Task: estimate the HSE06 hybrid DFT result for Li$_7$O$_{16}$W$_5$ (#8).
Answer: theoretical band-gap energy 0.65 eV

Task: estimate the HSE06 hybrid DFT result for Ga$_{10}$Ge$_2$O$_{19}$ (#36).
Answer: theoretical band-gap energy 3.44 eV

Task: estimate the r2SCAN meta-GGA result for C$_{24}$Mo$_8$NTi$_{24}$ (#6) (no spin).
Answer: theoretical band-gap energy 0.00 eV

Task: estimate the r2SCAN meta-GGA result for Cu$_8$Ga$_7$MoO$_{16}$ (#1).
Answer: theoretical band-gap energy 0.00 eV